* gas-phase reaction e + TeOF₄ → TeOF₃ + F⁺ + 2e: ωB97M-V//ωB97X-D3(BJ) (remark: not checked against measurements) minimum energy thermochemically required for the reaction at 0 K 20.47 eV
* gas-phase reaction e + CF₃OO → CF₃O + O⁺ + 2e, parent molecule: trifluoromethylperoxyl radical: ωB97M-V//ωB97X-D3(BJ) (remark: not checked against measurements; unsure, as CCSD(T) disagrees) minimum energy thermochemically required for the reaction at 0 K 16.43 eV
* the gas-phase ion-pair formation e⁻ + H2NCH2CH2NH2 → NH2CH2CH2⁺ (rearranged) + NH2⁻ + e⁻, parent molecule: ethylenediamine: B2GP-PLYP-D3(BJ)//ωB97X-D3(BJ) (remark: not checked against measurements) minimum energy thermochemically required for the reaction at 0 K 8.12 eV
* gas-phase reaction e + GeHCl₂ → GeHCl + Cl⁺ + 2e: ωB97M-V//ωB97X-D3(BJ) (remark: not checked against measurements) minimum energy thermochemically required for the reaction at 0 K 15.52 eV
* the gas-phase ion-pair formation e⁻ + RuFCl2 → RuFCl⁺ + Cl⁻ + e⁻: r²SCAN-D4//ωB97X-D3(BJ) (remark: not checked against measurements) minimum energy thermochemically required for the reaction at 0 K 9.03 eV
* gas-phase dissociative ionization e⁻ + GeCl3(OtBu) → GeCl2(OtBu)⁺ + Cl + 2 e⁻: r²SCAN-D4//ωB97X-D3(BJ) (remark: not checked against measurements) minimum energy thermochemically required for the reaction at 0 K 11.52 eV
* gas-phase dissociative ionization e⁻ + MoMeCl2 → MoCl2⁺ + CH3 + 2 e⁻: ωB97M-V//ωB97X-D3(BJ) (remark: not checked against measurements) minimum energy thermochemically required for the reaction at 0 K 11.15 eV
* gas-phase reaction e + C₂HF₅ → C₂F₅ + H⁺ + 2e, parent molecule: pentafluoroethane: B2GP-PLYP-D3(BJ)//ωB97X-D3(BJ) (remark: this method's mean absolute error is over its lab check's limit) minimum energy thermochemically required for the reaction at 0 K 17.87 eV